GGA-PBEsol predicts that TaW2Ti (No. 6) (remark: without LO-TO splitting) has a highest Γ-point phonon frequency of 255 cm^-1.